{"formula": "indium gallium oxide (amorphous, 1 In per 2 Ga)", "case": "O atom (bonded to 2 In and 2 Ga at 1.90 to 2.29 Å), defect-free, quenched sample 3", "xc": "r²SCAN with semicore states", "remark": "such values missed their lab check; a learned potential made the glass; the sign means little, as η is near 1", "oxygen-17 quadrupolar coupling C_Q [MHz]": -2.77}
{"formula": "amorphous In-Ga oxide (In:Ga = 1:5)", "case": "O atom (bonded to 3 Ga; 3.81 Å from the defect) at an O vacancy holding one H (charge -1; as H on metal; the missing O was bonded to 1 In and 2 Ga; nearest metals Ga at 1.4 Å, Ga at 1.6 Å, In at 2.4 Å, Ga at 2.9 Å and Ga at 3.4 Å)", "xc": "LAK on r²SCAN geometries", "remark": "such values missed their lab check; a learned potential made the glass; metals trap two of the electrons, and in HSE06 such forms are almost never as stable as charge +1", "oxygen-17 quadrupolar coupling C_Q [MHz]": 4.48}
{"formula": "gallium zinc oxide (amorphous, 5 Ga per 1 Zn)", "case": "O atom (bonded to 3 Ga at 1.86 to 1.92 Å) (the higher in coupling of 2 such), defect-free, quenched sample 3", "xc": "LAK on r²SCAN geometries", "remark": "such values missed their lab check; a learned potential made the glass", "oxygen-17 quadrupolar coupling C_Q [MHz]": 4.94}
{"formula": "indium zinc oxide (amorphous, 1 In per 3 Zn)", "case": "O atom (bonded to 4 Zn at 1.94 to 2.04 Å), defect-free, quenched sample 7", "xc": "r²SCAN with semicore states", "remark": "such values missed their lab check; a learned potential made the glass", "oxygen-17 quadrupolar coupling C_Q [MHz]": -1.62}
{"formula": "amorphous In-Ga oxide (In:Ga = 2:1)", "case": "O atom (bonded to 2 In and 1 Ga; to 3 In and 1 Ga without the defect; 2.79 Å from the defect) at an O vacancy (charge +2; the missing O was bonded to 4 In; nearest metals In at 2.3 Å, In at 2.3 Å, In at 2.5 Å, In at 2.7 Å and Ga at 3.8 Å)", "xc": "DFT (r2SCAN)", "remark": "such values missed their lab check; a learned potential made the glass; the sign means little, as η is near 1", "oxygen-17 quadrupolar coupling C_Q [MHz]": 4.29, "EFG asymmetry parameter η": 0.99}
{"formula": "gallium zinc oxide (amorphous, 1 Ga per 5 Zn)", "case": "O atom (bonded to 1 Ga and 2 Zn; 2.95 Å from the defect) at an O vacancy holding one H (charge +1; as H on metal; the missing O was bonded to 1 Ga and 2 Zn; nearest metals Zn at 1.7 Å, Zn at 1.8 Å, Ga at 2.9 Å, Zn at 3.0 Å and Zn at 3.5 Å)", "xc": "DFT (r2SCAN)", "remark": "such values missed their lab check; a learned potential made the glass", "oxygen-17 quadrupolar coupling C_Q [MHz]": 4.49, "EFG asymmetry parameter η": 0.83}
{"formula": "amorphous In-Ga oxide (In:Ga = 1:1)", "case": "O atom (bonded to 3 Ga; 2.92 Å from the defect) at an O vacancy holding one H (charge +1; as H on metal; the missing O was bonded to 3 Ga; nearest metals Ga at 1.7 Å, Ga at 2.0 Å, Ga at 2.3 Å, Ga at 3.3 Å and In at 3.5 Å)", "xc": "DFT (r2SCAN)", "remark": "such values missed their lab check; a learned potential made the glass", "oxygen-17 quadrupolar coupling C_Q [MHz]": 6.33, "EFG asymmetry parameter η": 0.25}
{"formula": "indium zinc oxide (amorphous, 1 In per 2 Zn)", "case": "O atom (bonded to 3 In and 1 Zn; to 4 In without the defect; 3.26 Å from the defect) at interstitial H (charge -1; as H on metal; nearest metals Zn at 1.6 Å, Zn at 1.9 Å, In at 2.2 Å, Zn at 3.0 Å and In at 3.4 Å)", "xc": "LAK on r²SCAN geometries", "remark": "such values missed their lab check; a learned potential made the glass; usually not the lowest form at this charge", "oxygen-17 quadrupolar coupling C_Q [MHz]": 2.07}
{"formula": "amorphous In-Ga-Zn oxide (In:Ga:Zn = 5:1:3)", "case": "O atom (bonded to 3 In and 1 Zn; 3.45 Å from the defect) at interstitial H (charge -1; as a hydroxyl; nearest metals Ga at 2.3 Å, Zn at 2.4 Å, In at 2.7 Å, Zn at 2.8 Å and In at 2.9 Å)", "xc": "HSE06 on r²SCAN geometries", "remark": "such values missed their lab check; a learned potential made the glass; it may ionize in a larger cell; metals trap two of the electrons, and in HSE06 such forms are almost never as stable as charge +1; includes a lasting rearrangement of the glass; the sign means little, as η is near 1", "oxygen-17 quadrupolar coupling C_Q [MHz]": 2.69}
{"formula": "amorphous Ga-Zn oxide (Ga:Zn = 2:1)", "case": "O atom (bonded to 2 Ga and 1 Zn; 2.95 Å from the defect) at interstitial H (charge -1; as H on metal; nearest metals Ga at 1.6 Å, Zn at 1.8 Å, Zn at 3.0 Å, Ga at 3.4 Å and Ga at 3.4 Å)", "xc": "DFT (r2SCAN)", "remark": "such values missed their lab check; a learned potential made the glass; usually not the lowest form at this charge", "oxygen-17 quadrupolar coupling C_Q [MHz]": 5.74, "EFG asymmetry parameter η": 0.08}
{"formula": "amorphous In-Ga-Zn-O (In:Ga:Zn = 1:4:1)", "case": "O atom (bonded to 1 In, 2 Ga and 1 Zn at 1.86 to 2.31 Å), defect-free, quenched sample 4", "xc": "r²SCAN with semicore states", "remark": "such values missed their lab check; a learned potential made the glass", "oxygen-17 quadrupolar coupling C_Q [MHz]": -3.47}
{"formula": "amorphous In-Ga-Zn-O (In:Ga:Zn = 2:1:2)", "case": "O atom (bonded to 2 Ga and 1 Zn; 2.79 Å from the defect) at an O vacancy with one H 3.2 Å away (charge -1; as H on metal; the missing O was bonded to 1 In, 1 Ga and 2 Zn; the metals nearest to the vacant site are Ga at 1.5 Å, In at 1.9 Å, Zn at 2.2 Å, In at 3.0 Å and In at 3.6 Å)", "xc": "DFT (r2SCAN)", "remark": "such values missed their lab check; a learned potential made the glass; metals trap two of the electrons, and in HSE06 such forms are almost never as stable as charge +1", "oxygen-17 quadrupolar coupling C_Q [MHz]": 4.99, "EFG asymmetry parameter η": 0.45}
{"formula": "amorphous In-Zn oxide (In:Zn = 1:1)", "case": "O atom (bonded to 2 In and 2 Zn; 3.54 Å from the defect) at an O vacancy (charge 0; the missing O was bonded to 1 In and 2 Zn; nearest metals Zn at 1.4 Å, Zn at 1.7 Å, In at 1.9 Å, Zn at 3.4 Å and Zn at 3.5 Å)", "xc": "LAK on r²SCAN geometries", "remark": "such values missed their lab check; a learned potential made the glass", "oxygen-17 quadrupolar coupling C_Q [MHz]": 2.56}
{"formula": "amorphous In-Ga-Zn-O (In:Ga:Zn = 1:2:1)", "case": "O atom (bonded to 2 In, 1 Ga and 1 Zn; to 1 In, 1 Ga and 1 Zn without the defect; 3.73 Å from the defect) at interstitial H (charge -1; as a hydroxyl; nearest metals In at 2.5 Å, Zn at 2.6 Å, In at 2.7 Å, In at 2.7 Å and Zn at 2.8 Å)", "xc": "LAK on r²SCAN geometries", "remark": "such values missed their lab check; a learned potential made the glass; it may ionize in a larger cell; metals trap two of the electrons, and in HSE06 such forms are almost never as stable as charge +1; includes a lasting rearrangement of the glass", "oxygen-17 quadrupolar coupling C_Q [MHz]": 3.48}
{"formula": "amorphous In-Ga-Zn-O (In:Ga:Zn = 4:2:3)", "case": "O atom (neighbours Zn at 1.90 Å (which has 4 O), Zn at 1.94 Å (5 O), In at 2.23 Å (5 O); 2.6 Å from the defect) at interstitial H (charge -1; as H on metal; nearest metals Zn at 1.6 Å, In at 2.0 Å, Zn at 2.7 Å, Zn at 2.8 Å and Zn at 3.1 Å)", "xc": "DFT (r2SCAN)", "remark": "such values missed their lab check; a learned potential made the glass; usually not the lowest form at this charge; includes a lasting rearrangement of the glass; the sign means little, as η is near 1", "oxygen-17 quadrupolar coupling C_Q [MHz]": 2.41, "EFG asymmetry parameter η": 0.99}
{"formula": "amorphous In-Ga-Zn-O (In:Ga:Zn = 5:1:6)", "case": "O atom (bonded to 3 In and 1 Zn; 2.58 Å from the defect) at an O vacancy with one H 2.5 Å away (charge -1; as H on metal; the missing O was bonded to 3 In; the metals nearest to the vacant site are In at 1.9 Å, In at 2.2 Å, In at 2.4 Å, In at 2.5 Å and Ga at 3.6 Å)", "xc": "DFT (r2SCAN)", "remark": "such values missed their lab check; a learned potential made the glass; it may ionize in a larger cell; metals trap two of the electrons, and in HSE06 such forms are almost never as stable as charge +1; includes a lasting rearrangement of the glass", "oxygen-17 quadrupolar coupling C_Q [MHz]": 2.23, "EFG asymmetry parameter η": 0.88}
{"formula": "indium gallium oxide (amorphous, 3 In per 1 Ga)", "case": "O atom (bonded to 3 In at 2.05 to 2.18 Å), defect-free, quenched sample 8", "xc": "LAK on r²SCAN geometries", "remark": "such values missed their lab check; a learned potential made the glass", "oxygen-17 quadrupolar coupling C_Q [MHz]": 4.93}
{"formula": "amorphous In-Ga-Zn oxide (In:Ga:Zn = 2:1:3)", "case": "O atom (bonded to 1 In and 3 Zn; 2.88 Å from the defect) at an O vacancy holding one H (charge +1; as H on metal; the missing O was bonded to 1 In, 1 Ga and 2 Zn; nearest metals Zn at 1.8 Å, Zn at 1.9 Å, In at 2.2 Å, Ga at 2.3 Å and Zn at 3.4 Å)", "xc": "LAK on r²SCAN geometries", "remark": "such values missed their lab check; a learned potential made the glass", "oxygen-17 quadrupolar coupling C_Q [MHz]": 1.73}
{"formula": "amorphous In-Ga-Zn oxide (In:Ga:Zn = 3:2:1)", "case": "O atom (neighbours Ga at 1.89 Å (which has 5 O), In at 2.06 Å (5 O), In at 2.20 Å (5 O); 2.24 Å from the defect) at an O vacancy holding one H (charge -1; as H on metal; the missing O was bonded to 2 In and 1 Ga; nearest metals Ga at 1.9 Å, In at 2.3 Å, In at 2.3 Å, In at 3.3 Å and In at 3.5 Å)", "xc": "DFT (r2SCAN)", "remark": "such values missed their lab check; a learned potential made the glass; it may ionize in a larger cell; metals trap two of the electrons, and in HSE06 such forms are almost never as stable as charge +1", "oxygen-17 quadrupolar coupling C_Q [MHz]": -3.69, "EFG asymmetry parameter η": 0.81}
{"formula": "amorphous Ga-Zn oxide (Ga:Zn = 1:1)", "case": "O atom (bonded to 2 Ga and 1 Zn at 1.85 to 2.03 Å), defect-free, quenched sample 4", "xc": "r²SCAN with semicore states", "remark": "such values missed their lab check; a learned potential made the glass", "oxygen-17 quadrupolar coupling C_Q [MHz]": 3.30}
{"formula": "amorphous Ga-Zn oxide (Ga:Zn = 1:2)", "case": "O atom (bonded to 4 Zn; 3.76 Å from the defect) at an O vacancy holding one H (charge +1; as H on metal; the missing O was bonded to 1 Ga and 2 Zn; nearest metals Ga at 1.8 Å, Zn at 1.9 Å, Zn at 2.4 Å, Zn at 3.3 Å and Zn at 3.4 Å)", "xc": "HSE06 on r²SCAN geometries", "remark": "such values missed their lab check; a learned potential made the glass", "oxygen-17 quadrupolar coupling C_Q [MHz]": 4.34}
{"formula": "amorphous In-Ga-Zn-O (In:Ga:Zn = 10:1:1)", "case": "O atom (bonded to 4 In at 2.10 to 2.27 Å), defect-free, quenched sample 6", "xc": "LAK on r²SCAN geometries", "remark": "such values missed their lab check; a learned potential made the glass", "oxygen-17 quadrupolar coupling C_Q [MHz]": 2.12}
{"formula": "Ga2O3 with an amorphous structure", "case": "O atom (bonded to 3 Ga; 3.54 Å from the defect) at interstitial H (charge +1; as a hydroxyl; nearest metals Ga at 2.4 Å, Ga at 2.4 Å, Ga at 2.8 Å, Ga at 3.0 Å and Ga at 3.3 Å)", "xc": "HSE06 on r²SCAN geometries", "remark": "such values missed their lab check; a learned potential made the glass", "oxygen-17 quadrupolar coupling C_Q [MHz]": 5.65}
{"formula": "InGaZnO4 with an amorphous structure", "case": "O atom (bonded to 3 In and 1 Zn; 3.48 Å from the defect) at interstitial H (charge +1; as a hydroxyl; nearest metals Zn at 2.6 Å, In at 2.6 Å, Ga at 2.6 Å, In at 2.7 Å and Zn at 2.8 Å)", "xc": "LAK on r²SCAN geometries", "remark": "such values missed their lab check; a learned potential made the glass; includes a lasting rearrangement of the glass", "oxygen-17 quadrupolar coupling C_Q [MHz]": 4.23}
{"formula": "indium zinc oxide (amorphous, 5 In per 1 Zn)", "case": "O atom (bonded to 3 In and 2 Zn at 2.09 to 2.61 Å), defect-free, quenched sample 3", "xc": "LAK on r²SCAN geometries", "remark": "such values missed their lab check; a learned potential made the glass", "oxygen-17 quadrupolar coupling C_Q [MHz]": 1.89}
{"formula": "amorphous In-Ga-Zn-O (In:Ga:Zn = 4:1:1)", "case": "O atom (bonded to 3 In and 1 Ga; 2.93 Å from the defect) at an O vacancy (charge +2; the missing O was bonded to 2 In and 1 Ga; nearest metals In at 2.3 Å, Ga at 2.6 Å, In at 2.8 Å, Zn at 3.0 Å and In at 3.8 Å)", "xc": "LAK on r²SCAN geometries", "remark": "such values missed their lab check; a learned potential made the glass", "oxygen-17 quadrupolar coupling C_Q [MHz]": 3.99}
{"formula": "indium zinc oxide (amorphous, 1 In per 5 Zn)", "case": "O atom (bonded to 1 In and 3 Zn; to 2 In and 2 Zn without the defect; 3.31 Å from the defect) at an O vacancy (charge 0; the missing O was bonded to 1 In and 3 Zn; nearest metals Zn at 1.7 Å, Zn at 1.9 Å, Zn at 2.0 Å, In at 2.6 Å and Zn at 3.1 Å)", "xc": "HSE06 on r²SCAN geometries", "remark": "such values missed their lab check; a learned potential made the glass; it may ionize in a larger cell", "oxygen-17 quadrupolar coupling C_Q [MHz]": 1.83}
{"formula": "amorphous In-Zn oxide (In:Zn = 2:1)", "case": "O atom (bonded to 4 In; 2.81 Å from the defect) at an O vacancy (charge 0; the missing O was bonded to 3 In; nearest metals In at 1.3 Å, In at 1.7 Å, In at 3.4 Å, Zn at 3.5 Å and In at 3.5 Å)", "xc": "HSE06 on r²SCAN geometries", "remark": "such values missed their lab check; a learned potential made the glass; the structure isn't a minimum in HSE06; it may ionize in a larger cell; includes a lasting rearrangement of the glass", "oxygen-17 quadrupolar coupling C_Q [MHz]": 3.15}
{"formula": "amorphous In-Ga-Zn oxide (In:Ga:Zn = 2:3:1)", "case": "O atom (bonded to 1 In, 1 Ga and 1 Zn; 3.14 Å from the defect) at an O vacancy with one H 2.6 Å away (charge -1; as H on metal; the missing O was bonded to 3 In; the metals nearest to the vacant site are In at 1.5 Å, In at 2.0 Å, In at 2.3 Å, Ga at 3.1 Å and Zn at 3.2 Å)", "xc": "LAK on r²SCAN geometries", "remark": "such values missed their lab check; a learned potential made the glass; metals trap two of the electrons, and in HSE06 such forms are almost never as stable as charge +1", "oxygen-17 quadrupolar coupling C_Q [MHz]": 3.01}
{"formula": "In2O3 with an amorphous structure", "case": "O atom (bonded to 3 In; 2.69 Å from the defect) at interstitial H (charge -1; as H on metal; nearest metals In at 1.9 Å, In at 2.0 Å, In at 2.9 Å, In at 3.3 Å and In at 3.4 Å)", "xc": "DFT (r2SCAN)", "remark": "such values missed their lab check; a learned potential made the glass; the structure isn't a minimum in HSE06; usually not the lowest form at this charge", "oxygen-17 quadrupolar coupling C_Q [MHz]": 5.42, "EFG asymmetry parameter η": 0.40}
{"formula": "amorphous In-Ga-Zn oxide (In:Ga:Zn = 3:1:1)", "case": "O atom (bonded to 2 In and 2 Zn at 1.91 to 2.24 Å), defect-free, quenched sample 8", "xc": "LAK on r²SCAN geometries", "remark": "such values missed their lab check; a learned potential made the glass", "oxygen-17 quadrupolar coupling C_Q [MHz]": 2.16}
{"formula": "amorphous In-Ga-Zn oxide (In:Ga:Zn = 1:1:4)", "case": "O atom (bonded to 3 In; 3.98 Å from the defect) at interstitial H (charge +1; as a hydroxyl; nearest metals Zn at 2.4 Å, Zn at 2.5 Å, Zn at 2.5 Å, Zn at 2.7 Å and In at 3.2 Å)", "xc": "LAK on r²SCAN geometries", "remark": "such values missed their lab check; a learned potential made the glass", "oxygen-17 quadrupolar coupling C_Q [MHz]": 3.63}